Calculated properties

formula & symmetry & case & theory & remark & result & measured \\
\hline
cubic CuPdNiGa & F$\bar{4}$3m, cubic & at 10 gigapascals & LDA & - & electronic density of states near the Fermi level (within about 0.2 eV) 0.484 states/eV per atom; mean Fermi velocity ⟨v$_{F}$⟩ 5.956 10⁵ m/s & - \\
hcp Cd & - & +0.75% [11$\bar{2}$0] uniaxial strain & LDA & - & electronic density of states near the Fermi level (within about 0.2 eV) 0.295 states/eV per atom; mean Fermi velocity ⟨v$_{F}$⟩ 11.81 10⁵ m/s & - \\
tetragonal VTiCN & P4/mmm, tetragonal & ε = +2% along [001], all other strain components zero & LDA & - & electronic density of states near the Fermi level (within about 0.2 eV) 0.530 states/eV per atom; mean Fermi velocity ⟨v$_{F}$⟩ 4.928 10⁵ m/s; axial stress under uniaxial loading (tensile positive) 13.08 GPa & - \\
monoclinic TaNbCN & Pm, monoclinic & (001)-plane biaxial strain: +1% & PW91 & - & electronic density of states near the Fermi level (within about 0.2 eV) 0.567 states/eV per atom; strain energy E$_{s}$ 4.816 meV per atom; mean biaxial stress (tension positive) 6.657 GPa & - \\
hcp La & - & - & PBEsol+SOC & doubtful & electronic density of states near the Fermi level (within about 0.2 eV) 1.821 states/eV per atom & - \\
B1 ZrN & - & - & PBE & - & electronic density of states near the Fermi level (within about 0.2 eV) 0.342 states/eV per atom; mean Fermi velocity ⟨v$_{F}$⟩ 9.986 10⁵ m/s; G$_{H}$ 148.5 GPa; Young's modulus E in the Hill approximation 371.9 GPa; elastic constant C$_{11}$ 533.8 GPa; elastic constant C$_{12}$ 108.6 GPa & shear modulus 157 GPa (cubic rocksalt), Young's modulus 510 GPa (fcc), C11 471 GPa (rock salt), C12 88 GPa (rock salt) \\
rhombohedral Co$_{2}$NiCu & R3m, rhombohedral & +2.4% biaxial strain in (10$\bar{1}$0), no Poisson relaxation & AM05 & - & electronic density of states near the Fermi level (within about 0.2 eV) 0.929 states/eV per atom; mean Fermi velocity ⟨v$_{F}$⟩ 3.129 10⁵ m/s; spin polarisation of the electronic states near the Fermi level -61.10 %; maximum spin magnetic moment on a single atom 1.610 Bohr magnetons & - \\
orthorhombic Au$_{3}$Cu$_{3}$Sn$_{2}$ & Amm2, orthorhombic & +4.5% [100] uniaxial strain & r2SCAN+D3(BJ) & - & electronic density of states near the Fermi level (within about 0.2 eV) 0.262 states/eV per atom; axial stress under uniaxial loading (tensile positive) 1.664 GPa & - \\